First-principles data

Q: What does rev-vdW-DF2 give for the band of the O-H stretch of OH bonded to Si (one mode per cell) at the reacting site before the step O-SiMe3* + Si2Cl6 → O-Si(SiCl3)Cl2* + SiMe3Cl (earlier: SiMe3(NMe2) binds at O-H and loses NMe2 as HNMe2; SiCl3 = trichlorosilyl) on (101)-oriented alpha-cristobalite SiO2 with 4.9 Q3 Si-OH surface sites per nm² (1.6 nm² per periodic cell)?
A: The mean length of the bonds involved in the stretch is 0.974 Å.